Simulation summary

At the rev-vdW-DF2 level, a sheet of alpha-MgCl2 in R-3m (1 layer) shows a hole effective mass (harmonic mean over directions) of 0.970 mₑ. At the DFT (PBEsol) level, cubic Br6 Cs2 K1 Mo1 in #225 shows a hole effective mass (harmonic mean over directions) of 2.412 mₑ and a largest local magnetic moment (spin contribution) of 2.037 μB. According to SCAN, triclinic Al2 As2 Ga2 P1 Sb1 in #1 has a hole effective mass (harmonic mean over directions) of 0.194 mₑ. According to HSE06+D3(BJ), monoclinic ordered HgSe₀.₅S₀.₅ in #11 (remark: doubtful) has a hole effective mass (harmonic mean over directions) of 0.696 mₑ. According to optB88-vdW, rhombohedral Hf1 Pt1 Se6 Sn1 in #146 has a hole effective mass (harmonic mean over directions) of 0.494 mₑ. According to r2SCAN meta-GGA, monoclinic As1 Ge1 N1 Sr2 in #11 has a hole effective mass (harmonic mean over directions) of 0.513 mₑ. At the TASK level, stannite Zn₂CuGaS₄ shows a hole effective mass (harmonic mean over directions) of 0.740 mₑ. According to DFT (PBEsol), monoclinic Cd2 Mg1 Te3 in #9 has a hole effective mass (harmonic mean over directions) of 0.238 mₑ. According to r²SCAN+D3(BJ), monoclinic Bi2 F8 Zn1 in #12 has a hole effective mass (harmonic mean over directions) of 1.425 mₑ. According to DFT (PBEsol), trigonal Cs2 F6 Pb1 in #164 (remark: doubtful) has a hole effective mass (harmonic mean over directions) of 8.213 mₑ. According to rev-vdW-DF2, SnGeS2Se2 in Cm (remark: doubtful: differences from other cells or methods may come from unequal k-meshes, smearings or other settings) has a hole effective mass (harmonic mean over directions) of 0.567 mₑ. At the r²SCAN-L level, monoclinic Be1 Cd1 Hg1 Te3 in #8 shows a hole effective mass (harmonic mean over directions) of 0.218 mₑ. At the rVV10 level, a sheet of Mo2SeTe3 in P2/m (4 layers) shows a hole effective mass (harmonic mean over directions) of 1.719 mₑ. At the rVV10 level, trigonal Mn2 Ni1 O8 in #147 shows a hole effective mass (harmonic mean over directions) of 1.462 mₑ, a G_H of 22.21 GPa, a Young's modulus (Voigt–Reuss–Hill average) of 52.21 GPa, an elastic stiffness c11 of 67.38 GPa, an elastic stiffness c12 of -0.80 GPa and an elastic stiffness c13 of 18.36 GPa. At the DFT (PBEsol) level, CdZn2STe2 in Imm2 shows a hole effective mass (harmonic mean over directions) of 0.189 mₑ, a G_H of 21.48 GPa, a Young's modulus (Voigt–Reuss–Hill average) of 56.84 GPa, a ν (Hill average) of 0.323 and a polycrystalline longitudinal sound velocity of 3.865 km/s. At the DFT (PBEsol) level, monoclinic O8 Pb1 Sn3 in #6 shows a hole effective mass (harmonic mean over directions) of 1.918 mₑ and a ΔE_mix vs. Pnma PbO₂ and Pnma SnO₂ of 9.841 meV atom⁻¹.